Computed values

compound  space group  case  theory  remark  surface energy γ [J m⁻²]
Ag$_5$Se (10$\bar{1}$0) surface  P$\bar{6}$2m  17.5 Å thin film  AM05  doubtful: it includes the strain energy of another functional's geometry  1.0
HfCoSi (100) surface  P4/nmm  11.1 Å thin film  DFT (r2SCAN)  -  2.6
Heusler MnRh$_2$Al (110) surface  -  6.3 Å thin film  r2SCAN+rVV10  -  2.4
PtNiAgAl$_3$ (11$\bar{2}$0) surface  P3m1  5.8 Å thin film  hybrid DFT (HSE06)  doubtful: it includes the strain energy of another functional's geometry  1.4
Pb$_3$Sn$_2$SeTe$_4$ (110) surface  I4/mmm  6.3 Å thin film  DFT (PBEsol)  -  0.2
SrMg2P2O8  P-3  (10-11) surface, 3.9 Å film  hybrid DFT (HSE06)  -  0.6
molybdenum disilicide (MoSi$_2$)  Pnma  (001) facet, 8.4 Å thin film  r2SCAN+SOC  -  2.8
Ga5P2Sb3  R3m  (11-20) surface, 8.3 Å film  hybrid DFT (HSE06)  doubtful: it includes the strain energy of another functional's geometry  0.5
Ca$_2$GaAl$_2$ (010) surface  C2/m  4.5 Å thin film  PET-OMat-S (machine-learned potential)  -  0.8
Si$_3$C (001) surface  Cmcm  6.6 Å thin film  MS-PBEl  doubtful: it includes the strain energy of another functional's geometry  1.7
Ti$_3$MoCo$_2$Si$_3$ (010) surface  Amm2  10.7 Å thin film  r2SCAN+rVV10  -  3.0
HfTi$_2$SiO$_8$ (100) surface  Imm2  9.6 Å thin film  TM  doubtful: it includes the strain energy of another functional's geometry  1.1